crystal & case & theory & remark & ¹¹⁵In NQCC (C_Q) [MHz] \\
\hline
non-crystalline InGaZnO₄ & In atom (bonded to 5 O; to 6 O without the defect; 3.77 Å from the defect) at interstitial H (charge -1; as H on metal; nearest metals Zn at 1.6 Å, Ga at 1.8 Å, Ga at 2.7 Å, In at 3.1 Å and Ga at 3.3 Å) & LAK on r²SCAN geometries & such values missed their lab check, which had only other elements; a learned potential made the glass; usually not the lowest form at this charge & 162 \\